First-principles data

the fragmentation pathway [PtCl2(CO)]⁺ → PtCl(CO) + [Cl]⁺ (gas phase) was studied in ωB97M-V//ωB97X-D3(BJ) (remark: not checked against measurements), where its dissociation energy at 0 K equals 5.49 eV. Within ωB97M-V//ωB97X-D3(BJ), the unimolecular decomposition AsO2⁻ → O + AsO⁻ in vacuum (remark: not checked against measurements) is found to have a dissociation energy at 0 K of 5.79 eV. the gas-phase dissociation SiF2ClI⁺ → SiFClI + F⁺ was studied in ωB97M-V//ωB97X-D3(BJ) (remark: not checked against measurements), where its dissociation energy at 0 K equals 14.00 eV. Within ωB97M-V//ωB97X-D3(BJ), the fragmentation pathway [SnF(OH)3]⁺ → Sn(OH)3 + [F]⁺ (gas phase) (remark: not checked against measurements) is found to have a dissociation energy at 0 K of 11.14 eV. Within ωB97M-V//ωB97X-D3(BJ), the unimolecular decomposition HfCl4⁻ → Cl + HfCl3⁻ in vacuum (remark: not checked against measurements) is found to have a dissociation energy at 0 K of 5.06 eV. the gas-phase dissociation SnMe3(iPr)⁺ → SnMe2(iPr)⁺ + CH3 was studied in ωB97M-V//ωB97X-D3(BJ) (remark: not checked against measurements), where its dissociation energy at 0 K equals 1.40 eV. Within ωB97M-V//ωB97X-D3(BJ), the gas-phase dissociation IrCp(CO)(NCMe)⁻ (in loosely held pieces) → Ir(CO)(NCMe) + Cp⁻ (NCMe: acetonitrile) (remark: not checked against measurements) is found to have a dissociation energy at 0 K of 1.78 eV. Within ωB97M-V//ωB97X-D3(BJ), CHF2CF2⁻(g) → C2HF3(g) + F⁻(g) (parent molecule: 1,1,2,2-tetrafluoroethyl radical) (remark: not checked against measurements) is found to have a dissociation energy at 0 K of 0.86 eV. Within ωB97M-V//ωB97X-D3(BJ), the gas-phase dissociation SbHF2⁻ → SbHF + F⁻ (remark: not checked against measurements) is found to have a dissociation energy at 0 K of 2.39 eV. Within ωB97M-V//ωB97X-D3(BJ), the gas-phase dissociation ZnCl(Me-amd)⁺ → ZnCl⁺ + Me-amd (Me-amd: N,N'-dimethylacetamidinato) (remark: not checked against measurements) is found to have a dissociation energy at 0 K of 4.75 eV. TaCl5(AsH3)⁻(g) → TaCl4(AsH3)(g) + Cl⁻(g) was studied in ωB97M-V//ωB97X-D3(BJ) (remark: not checked against measurements), where its dissociation energy at 0 K equals 2.55 eV. Within ωB97M-V//ωB97X-D3(BJ), the gas-phase dissociation Co(CO)3⁻ → Co(CO)2⁻ + CO (remark: not checked against measurements; unsure, as CCSD(T) disagrees; the double hybrid and the other functionals disagree; a ground state's spin is unsure; spin-contaminated) is found to have a dissociation energy at 0 K of 1.72 eV. Within ωB97M-V//ωB97X-D3(BJ), the gas-phase dissociation Si(NHMe)⁺ → Si + NHMe⁺ (rearranged) (remark: not checked against measurements) is found to have a dissociation energy at 0 K of 3.69 eV. GeOCl2⁻(g) → GeOCl(g) + Cl⁻(g) was studied in ωB97M-V//ωB97X-D3(BJ) (remark: not checked against measurements), where its dissociation energy at 0 K equals 2.29 eV. the gas-phase dissociation AsCl2(SMe)⁻ → AsCl(SMe) + Cl⁻ was studied in ωB97M-V//ωB97X-D3(BJ) (remark: not checked against measurements), where its dissociation energy at 0 K equals 1.22 eV. the gas-phase dissociation WMe5⁺ → WMe4 + CH3⁺ was studied in ωB97M-V//ωB97X-D3(BJ) (remark: not checked against measurements), where its dissociation energy at 0 K equals 4.84 eV. the SeO(OH) + OH⁺ product channel in the gas-phase dissociation of SeO(OH)2⁺ was studied in ωB97M-V//ωB97X-D3(BJ) (remark: not checked against measurements), where its dissociation energy at 0 K equals 5.33 eV. the gas-phase dissociation Mo(NtBu)H⁺ → MoH + NtBu⁺ (rearranged) was studied in ωB97M-V//ωB97X-D3(BJ) (remark: not checked against measurements; unsure, as CCSD(T) disagrees), where its dissociation energy at 0 K equals 3.47 eV. the gas-phase dissociation AlCl2(dmp)⁺ → AlCl(dmp)⁺ + Cl (dmp: 3-dimethylaminopropyl) was studied in ωB97M-V//ωB97X-D3(BJ) (remark: not checked against measurements), where its dissociation energy at 0 K equals 2.28 eV. the gas-phase dissociation HfF4(OH2)⁺ (in loosely held pieces) → HfF3(OH2) + F⁺ was studied in ωB97M-V//ωB97X-D3(BJ) (remark: not checked against measurements; DFT may falsely share the charge between the ion's pieces), where its dissociation energy at 0 K equals 12.48 eV. the gas-phase dissociation AlCl(NEtMe)⁺ (rearranged) → Al(NEtMe)⁺ + Cl was studied in ωB97M-V//ωB97X-D3(BJ) (remark: not checked against measurements), where its dissociation energy at 0 K equals 4.35 eV. Within ωB97M-V//ωB97X-D3(BJ), the gas-phase dissociation SeCl(NMe2)⁺ → SeCl + NMe2⁺ (remark: not checked against measurements; a ground state's spin is unsure; the ion is taken intact, though it has a lower isomer) is found to have a dissociation energy at 0 K of 2.96 eV. the gas-phase dissociation Mo(MeCp)(CO)(NO)⁻ → Mo(MeCp)(NO)⁻ + CO was studied in ωB97M-V//ωB97X-D3(BJ) (remark: not checked against measurements; far from the other functionals; the double hybrid and the other functionals disagree), where its dissociation energy at 0 K equals 2.12 eV. the gas-phase dissociation InCl(OH)2⁻ → InCl(OH)⁻ + OH was studied in ωB97M-V//ωB97X-D3(BJ) (remark: not checked against measurements), where its dissociation energy at 0 K equals 2.27 eV. Within ωB97M-V//ωB97X-D3(BJ), the gas-phase dissociation Ni(EtCp)H⁺ → NiH + EtCp⁺ (remark: not checked against measurements; a ground state's spin is unsure) is found to have a dissociation energy at 0 K of 3.01 eV. Within ωB97M-V//ωB97X-D3(BJ), the fragmentation pathway [LaBr2(NH2)]⁺ → LaBr(NH2) + [Br]⁺ (gas phase) (remark: not checked against measurements) is found to have a dissociation energy at 0 K of 7.80 eV. the gas-phase dissociation ZnCl(OPh)⁺ → Zn(OPh) + Cl⁺ was studied in ωB97M-V//ωB97X-D3(BJ) (remark: not checked against measurements), where its dissociation energy at 0 K equals 9.48 eV. N2 elimination from gaseous Ru(CO)(N2)⁺ yielding Ru(CO)⁺ was studied in ωB97M-V//ωB97X-D3(BJ) (remark: not checked against measurements), where its dissociation energy at 0 K equals 0.90 eV. Within ωB97M-V//ωB97X-D3(BJ), removal of one neutral chlorine atom from CCl2BrI⁺ in vacuum to leave CClBrI⁺ (remark: not checked against measurements; the ion is at best metastable) is found to have a dissociation energy at 0 K of 1.05 eV. Within ωB97M-V//ωB97X-D3(BJ), the gas-phase dissociation SeMe(SiH3)⁻ (in loosely held pieces) → Se(SiH3)⁻ + CH3 (remark: not checked against measurements) is found to have a dissociation energy at 0 K of 0.05 eV. Within ωB97M-V//ωB97X-D3(BJ), the gas-phase dissociation BH2(vinyl)⁻ → BH2⁻ + C2H3 (remark: not checked against measurements; a ground state's spin is unsure) is found to have a dissociation energy at 0 K of 5.11 eV. the unimolecular decomposition AlI2⁻ → I + AlI⁻ in vacuum was studied in ωB97M-V//ωB97X-D3(BJ) (remark: not checked against measurements), where its dissociation energy at 0 K equals 3.86 eV.